Computed values

[hybrid DFT (HSE06)] Zr3Se3S2Te in P1, #1: calculated energy gap = 0.94 eV
[r2SCAN0] Ag2LiInBr2Cl4 in P1, #1: calculated energy gap = 4.07 eV
[HSE12s] SrGeNb2O8 in C2/m, #12: calculated energy gap = 5.99 eV
[hybrid DFT (HSE06)] intermetallic ZnPdAu6 in I4/mmm, #139: calculated energy gap = 0.00 eV
[HSE12] intermetallic SrNiAuAg in R3m, #160: calculated energy gap = 0.00 eV
[hybrid DFT (HSE06)] Ba2IrZnN in P4/mmm, +1% uniaxial strain along [110]: calculated energy gap = 0.00 eV
[HSE03+SOC] intermetallic Ru2Pt in I4/mmm, #139: calculated energy gap = 0.00 eV
[OFR2] manganese iron boride (MnFeB2) in Imm2, #44: calculated energy gap = 0.00 eV
[DD-PBE0] MgZn5S4Se2 in P3m1, #156, (0001) biaxial strain, ε∥ = +2%, ε⊥ = 0: calculated energy gap = 2.84 eV
[DFT (r2SCAN)] sodium tin zirconium telluride (Na2SnZrTe4) in P2/m, #10: calculated energy gap = 0.00 eV
[DFT (r2SCAN)] LaRu2GeP in I4mm, #107, under biaxial strain of +1% in the (001) plane: calculated energy gap = 0.00 eV
[DFT (r2SCAN)] titanium platinum silicide (TiPtSi) in F-43m, #216: calculated energy gap = 1.10 eV
[HSEsol] BiNO2F6 in Cmmm, #65, pressurized to 6 GPa: calculated energy gap = 5.14 eV
[DFT-PBEsol] indium gold bismuth antimonide (In4Au4BiSb3) in P-43m, #215: calculated energy gap = 0.00 eV
[DD-r2SCANH] RbO2Cl in C2/c, #15: calculated energy gap = 7.71 eV
[QSGW] Li3SiF7 in Cm: calculated energy gap = 14.04 eV